Relaxed structures from a DFT study of the reaction AlCl3* → AlCl2* + Cl* on Al-terminated γ-TiAl(110) precovered with 8.8 Cl per nm²

They can include metastable forms and reference structures, such as a clean host or a free molecule. Learned potentials proposed many of the starting structures, and made any amorphous part.

A slab (Al48Cl12Ti36), relaxed in rev-vdW-DF2 with the first 48 atoms held:
96
Lattice="12.1905 0 0 -4.0635 11.2331 0 0 0 25" pbc="T T F"
Al 0 1.404 6
Al 4.064 1.404 6
Al 8.127 1.404 6
Al 0 4.212 6
Al 4.064 4.212 6
Al 8.127 4.212 6
Al 0 7.021 6
Al 4.064 7.021 6
Al 8.127 7.021 6
Al 0 9.829 6
Al 4.064 9.829 6
Al 8.127 9.829 6
Ti 2.032 0 7.404
Ti 6.095 0 7.404
Ti 10.159 0 7.404
Ti 2.032 2.808 7.404
Ti 6.095 2.808 7.404
Ti 10.159 2.808 7.404
Ti -2.032 5.617 7.404
Ti 2.032 5.617 7.404
Ti 6.095 5.617 7.404
Ti -2.032 8.425 7.404
Ti 2.032 8.425 7.404
Ti 6.095 8.425 7.404
Al 0 1.404 8.808
Al 4.064 1.404 8.808
Al 8.127 1.404 8.808
Al 0 4.212 8.808
Al 4.064 4.212 8.808
Al 8.127 4.212 8.808
Al 0 7.021 8.808
Al 4.064 7.021 8.808
Al 8.127 7.021 8.808
Al 0 9.829 8.808
Al 4.064 9.829 8.808
Al 8.127 9.829 8.808
Ti 2.032 0 10.212
Ti 6.095 0 10.212
Ti 10.159 0 10.212
Ti 2.032 2.808 10.212
Ti 6.095 2.808 10.212
Ti 10.159 2.808 10.212
Ti -2.032 5.617 10.212
Ti 2.032 5.617 10.212
Ti 6.095 5.617 10.212
Ti -2.032 8.425 10.212
Ti 2.032 8.425 10.212
Ti 6.095 8.425 10.212
Al 8.114 1.372 11.61
Al 0.037 1.458 11.572
Al 4.064 4.205 11.62
Al 8.132 4.19 11.631
Al -0.015 4.263 11.64
Al 8.119 6.982 11.61
Al 8.153 9.797 11.572
Al 4.031 1.4 11.667
Al 0 7.029 11.677
Al 4.074 7.031 11.67
Al -0.017 9.797 11.672
Al 4.043 9.854 11.697
Ti 10.364 0.05 12.915
Ti 6.162 2.753 13.016
Ti 10.177 2.82 12.965
Ti 1.979 2.916 13.008
Ti 2.041 5.637 12.992
Ti 10.106 5.63 13.02
Ti -2.108 8.331 13.048
Ti 6.176 8.43 12.994
Ti -2.087 11.173 12.958
Ti 6.122 5.522 13.073
Ti 2.042 8.441 13.076
Ti 1.891 11.225 13.121
Al 8.366 1.339 14.3
Al 8.103 9.822 14.328
Al 0.058 1.396 14.426
Al 4.077 4.202 14.394
Al 4.546 7.025 14.509
Al 7.958 6.983 14.468
Al 4.569 9.846 14.476
Al 3.263 1.462 14.726
Al 7.534 4.165 14.902
Cl 10.018 4.135 14.984
Cl 5.606 1.541 15.1
Cl 2.278 6.929 15.079
Cl 1.454 9.78 15.097
Al -0.975 9.982 15.085
Al 1.326 3.876 15.431
Al -1.516 6.96 15.517
Cl 4.299 11.204 16.333
Cl 0.137 2.206 16.639
Cl 0.007 5.512 16.665
Cl 8.693 6.787 16.75
Cl 3.099 0.507 16.812
Cl 3.231 4.174 16.754
Cl 7.364 3.659 17.001
Cl -0.841 8.599 16.98
